Na2EuInSb2 (sodium europium indium antimonide) (space group No. 26) was studied in r²SCAN+rVV10, where its size of the spin moment per europium atom with spin-orbit interaction included equals 6.85 Bohr magnetons.

Ca2SnMoO6 (calcium tin molybdenum oxide) (space group No. 14) was studied in r2SCAN, where its size of the spin moment per molybdenum atom with spin-orbit interaction included equals 1.07 Bohr magnetons and its net spin moment μS from a spin-orbit calculation equals 2.00 μB per formula unit.

Within r²SCAN+U+rVV10, VFr2Cl5F (space group No. 107) is found to have a size of the spin moment per vanadium atom with spin-orbit interaction included of 0.76 Bohr magnetons.

Within r2SCAN, double perovskite WCuSr2O6 is found to have a size of the spin moment per copper atom with spin-orbit interaction included of 0.68 Bohr magnetons.

K2LiUBr6 (potassium lithium uranium bromide) (space group No. 225) was studied in r²SCAN+U, where its size of the spin moment per uranium atom with spin-orbit interaction included equals 2.66 Bohr magnetons and its net spin moment μS from a spin-orbit calculation equals 2.90 μB per formula unit.

Within r²SCAN+U+rVV10, Tl3WBr8 (thallium tungsten bromide) (space group No. 36) is found to have a size of the spin moment per tungsten atom with spin-orbit interaction included of 1.25 Bohr magnetons and a net spin moment μS from a spin-orbit calculation of 0.97 μB per formula unit.

Within r2SCAN, Ni5Pt3 (space group P4/mmm) is found to have a size of the spin moment per nickel atom with spin-orbit interaction included of 0.85 Bohr magnetons, a size of the spin moment per platinum atom with spin-orbit interaction included of 0.29 Bohr magnetons and a net spin moment μS from a spin-orbit calculation of 4.76 μB per formula unit.

the Ir-Cu compound IrCu5 (space group No. 12) was studied in r2SCAN, where its size of the spin moment per iridium atom with spin-orbit interaction included equals 0.21 Bohr magnetons and its net spin moment μS from a spin-orbit calculation equals 0.25 μB per formula unit.